DFT results

Calculations on P-3m1 TiS2(0001) on C2/m ZnV2O6(10-1) with r²SCAN+rVV10 with HSE06 band edges yield a valence band offset (TiS2 relative to ZnV2O6) of 1.97 eV and a conduction band offset (TiS2 relative to ZnV2O6) of -1.00 eV. Calculations on P63mc GaN(11-20) on Pnma LaInO3(110) with r²SCAN+rVV10 with HSE06 band edges yield a valence band offset (GaN relative to LaInO3) of 1.40 eV and a conduction band offset (GaN relative to LaInO3) of 0.25 eV. With r²SCAN+rVV10 with HSE06 band edges, we obtain for an AlNbO4(001) (C2/m)/PbTiO3(100) (P4mm) stack a valence band offset (AlNbO4 relative to PbTiO3) of -1.31 eV and a conduction band offset (AlNbO4 relative to PbTiO3) of 0.95 eV. Calculations on F-43m AlAs(100) on Fm-3m BaTe(100) with r²SCAN+rVV10 with HSE06 band edges yield a valence band offset (AlAs relative to BaTe) of 0.63 eV and a conduction band offset (AlAs relative to BaTe) of 0.57 eV. Calculations on a Si2N2O(010) (Cmc21)/TeO2(101) (P41212) stack with r²SCAN+rVV10 with HSE06 band edges yield a valence band offset (Si2N2O relative to TeO2) of -0.81 eV and a conduction band offset (Si2N2O relative to TeO2) of 1.72 eV. With r²SCAN+rVV10 with HSE06 band edges, we obtain for a NaErS2(10-14) (R-3m)/SiO2(001) (P41212) stack (remark: 4f levels left out) a valence band offset (NaErS2 relative to SiO2) of 3.57 eV and a conduction band offset (NaErS2 relative to SiO2) of -0.85 eV. Calculations on a Lu2Ti2O7(110) (Fd-3m)/CdS(110) (F-43m) stack with r²SCAN+rVV10 with HSE06 band edges yield a valence band offset (Lu2Ti2O7 relative to CdS) of -1.15 eV and a conduction band offset (Lu2Ti2O7 relative to CdS) of 1.01 eV. With r²SCAN+rVV10 with HSE06 band edges, we obtain for a LiNbO2(0001) (P63/mmc)/SrZrN2(10-14) (R-3m) stack a valence band offset (LiNbO2 relative to SrZrN2) of 0.77 eV and a conduction band offset (LiNbO2 relative to SrZrN2) of 1.98 eV. With r²SCAN+rVV10 with HSE06 band edges, we obtain for a PbTiO3(100) (P4mm)/CaS(100) (Fm-3m) stack a valence band offset (PbTiO3 relative to CaS) of -1.06 eV and a conduction band offset (PbTiO3 relative to CaS) of -1.59 eV. Calculations on a HfO2(110) (Fm-3m)/CaMoO4(001) (I41/a) stack with r²SCAN+rVV10 with HSE06 band edges yield a valence band offset (HfO2 relative to CaMoO4) of 1.31 eV and a conduction band offset (HfO2 relative to CaMoO4) of 1.92 eV. With r²SCAN+rVV10 with HSE06 band edges, we obtain for Fddd Ag2SO4(001) on Fm-3m PbS(100) a valence band offset (Ag2SO4 relative to PbS) of -1.48 eV. With r²SCAN+rVV10 with dielectric-dependent hybrid r²SCAN band edges, we obtain for a Si3Ge(112) (P-4m2) [diamond structure (110)]/ZnGeAs2(110) (I-42d) stack (remark: not checked against measurements) a valence band offset (Si3Ge relative to ZnGeAs2) of -0.04 eV and a conduction band offset (Si3Ge relative to ZnGeAs2) of -0.22 eV. With r²SCAN+rVV10 with HSE06 band edges, we obtain for a CdSiAs2(110) (I-42d)/MgSiAs2(110) (I-42d) stack (remark: not checked against measurements) a valence band offset (CdSiAs2 relative to MgSiAs2) of 0.41 eV and a conduction band offset (CdSiAs2 relative to MgSiAs2) of 0.11 eV. Calculations on Cm ScAl3N4(010) [wurtzite (11-20)] on Pnnm RuP2(010) with r²SCAN+rVV10 with HSE06 band edges yield a valence band offset (ScAl3N4 relative to RuP2) of -1.93 eV and a conduction band offset (ScAl3N4 relative to RuP2) of 2.06 eV. With r²SCAN+rVV10 with HSE06 band edges, we obtain for an AlInP2(100) (P-4m2) [zincblende (110)]/Ca3AsN(100) (Pnma) stack a valence band offset (AlInP2 relative to Ca3AsN) of 0.42 eV and a conduction band offset (AlInP2 relative to Ca3AsN) of 0.98 eV. With r²SCAN+rVV10 with HSE06 band edges, we obtain for a GaSb(110) (F-43m)/TiNiSn(110) (F-43m) stack a valence band offset (GaSb relative to TiNiSn) of 0.13 eV and a conduction band offset (GaSb relative to TiNiSn) of 0.15 eV. Calculations on a Fe2O3(0001) (R-3c)/AgCoO2(0001) (P63/mmc) stack with r²SCAN+rVV10 with HSE06 band edges yield a valence band offset (Fe2O3 relative to AgCoO2) of -0.73 eV and a conduction band offset (Fe2O3 relative to AgCoO2) of -0.08 eV. Measurements on the interface of Ge with CdS find a valence band offset of 1.75 eV (Ge's edge is the higher, (10-10) face, no intralayer, Ge overlayer on CdS, photoemission) and a conduction band offset of 0 eV (in size, amorphous Ge on cleaved CdS, photoemission). With r²SCAN+rVV10, we obtain for a CdS(110) (F-43m)/Ge(110) (Fd-3m) stack, lattice match 3 (remark: this method missed its lab check) a valence band offset (CdS relative to Ge) of -1.90 eV and a conduction band offset (CdS relative to Ge) of -0.75 eV. With r²SCAN+rVV10 with HSE06 band edges, we obtain for an AlInP2(112) (P-4m2) [zincblende (110)]/LaScO3(100) (Pnma) stack a valence band offset (AlInP2 relative to LaScO3) of 2.64 eV and a conduction band offset (AlInP2 relative to LaScO3) of -1.01 eV. With r²SCAN+rVV10 with HSE06 band edges, we obtain for an AlInP2(100) (P-4m2) [zincblende (110)]/AlInAs2(100) (P-4m2) [zincblende (110)] stack (remark: not checked against measurements) a valence band offset (AlInP2 relative to AlInAs2) of -0.59 eV and a conduction band offset (AlInP2 relative to AlInAs2) of 0.20 eV. Calculations on R-3m GeSb2Te4(0001) on P63/mmc MoTe2(0001) with r²SCAN+rVV10 with HSE06 band edges yield a valence band offset (GeSb2Te4 relative to MoTe2) of 0.70 eV. With r²SCAN+rVV10 with HSE06 band edges, we obtain for Pn-3m Cu2O(110) on Fd-3m CoCr2O4(110) a valence band offset (Cu2O relative to CoCr2O4) of 1.25 eV and a conduction band offset (Cu2O relative to CoCr2O4) of -0.65 eV. Calculations on a Sr3BiN(100) (Pm-3m)/MgTi2O5(110) (Cmcm) stack with r²SCAN+rVV10 with HSE06 band edges yield a valence band offset (Sr3BiN relative to MgTi2O5) of 4.07 eV and a conduction band offset (Sr3BiN relative to MgTi2O5) of 0.35 eV. Calculations on an AlInAs2(100) (P-4m2) [zincblende (110)]/LiB3O5(100) (Pna21) stack with r²SCAN+rVV10 with HSE06 band edges yield a valence band offset (AlInAs2 relative to LiB3O5) of 5.85 eV and a conduction band offset (AlInAs2 relative to LiB3O5) of -1.17 eV.